Computed values

Calculations on CdO3Sn2 (space group No. 12) (ε_[010] = -1.2%, uniaxial) with r2SCAN yield an electron effective mass of 0.42 m_e. Calculations on H2KN (space group No. 138) with r2SCAN yield an electron effective mass of 0.42 m_e. Calculations on InNaO2 (space group No. 166) (+0.8% biaxial strain parallel to (0001)) with PBEsol yield an electron effective mass of 0.27 m_e. Calculations on cubic BaO3Ti (uniaxial ε_[001] = +2%, ε_⊥ = 0) with PBEsol yield an electron effective mass of 0.56 m_e. In experiments on unstrained BaO3Ti (phase not stated), the electron mass is 10 m_e (smallest effective mass, slightly oxygen-deficient). Calculations on AlB7N8 (space group Pmm2) (at 2 GPa) with PBE+D3(BJ) yield an electron effective mass of 0.55 m_e. With PBE, we obtain for tetragonal perovskite O3SrZr (uniaxial ε_[110] = -3%, ε_⊥ = 0) an electron effective mass of 0.73 m_e. With rev-vdW-DF2, we obtain for ordered Hf0.5Zr0.5Se2 (space group No. 164) (remark: doubtful: the gap is so narrow that the bands may be inverted) an electron effective mass of 0.45 m_e. Calculations on Al3GaSb2As2 (space group Cmm2) (+1.2% biaxial strain in the (001) plane) with LDA yield an electron effective mass of 0.12 m_e. Calculations on Mo3WTe8 (space group Imm2) with PBE (remark: doubtful) yield an electron effective mass of 0.51 m_e. With LDA, we obtain for ordered Sc0.8Ga0.2N (space group No. 166) (remark: doubtful: the gap is so narrow that the bands may be inverted) an electron effective mass of 0.30 m_e. With GLLB-SC, we obtain for Bi2Ge2SeTe4 (space group No. 8) (remark: doubtful: the k-points may have missed a band edge, or a crossing of bands) an electron effective mass of 0.15 m_e. With optB88-vdW, we obtain for 8H-CSi (ε_[11-20] = -0.75%, uniaxial) an electron effective mass of 0.39 m_e. In experiments on unstrained CSi (α, P63mc), the electron mass is 0.6 m_e (averaged effective mass). With PBEsol, we obtain for Ba2O6TiZr (space group No. 25) (uniaxial ε_[001] = +1.5%, ε_⊥ = 0) an electron effective mass of 0.71 m_e. Calculations on Ga2Al2PAs3 (space group Cm) (+2% uniaxial strain along [100]) with PBE yield an electron effective mass of 0.09 m_e. With PBEsol, we obtain for ordered Hf0.25Zr0.75O2 (space group No. 25) (+2% biaxial strain parallel to (100)) an electron effective mass of 0.83 m_e. Calculations on Sr2PbSn3O9 (space group P4/mmm) (at 4 GPa) with PBE yield an electron effective mass of 0.22 m_e. With PBEsol, we obtain for InN4Sc2Y (space group No. 8) (ε_[100] = +1.5%, uniaxial) (remark: doubtful) an electron effective mass of 0.40 m_e. With PBE, we obtain for O2Ti-II (+3% biaxial (010) strain at constant perpendicular cell length) (remark: doubtful) an electron effective mass of 1.89 m_e. In experiments on unstrained O2Ti (anatase, I41/amd), the electron mass is 1 m_e (smallest effective mass, slightly oxygen-deficient). With PBEsol+U, we obtain for Mg4O8SiTi (space group No. 216) (remark: doubtful) an electron effective mass of 1.02 m_e. Calculations on NaO2Sc (space group No. 141) with PBEsol yield an electron effective mass of 0.74 m_e. Calculations on ordered Sn0.5Si0.5O2 (space group No. 3) with mBJ yield an electron effective mass of 0.66 m_e. With PW91, we obtain for BaCaO6Sn2 (space group No. 123) an electron effective mass of 0.17 m_e. With PBE, we obtain for Li2NbS6Ta (space group No. 146) (+1% biaxial strain parallel to (0001)) an electron effective mass of 0.55 m_e. With PBEsol, we obtain for S4Se4Sn3Ti (space group No. 156) (remark: doubtful: the gap is so narrow that the bands may be inverted) an electron effective mass of 0.71 m_e.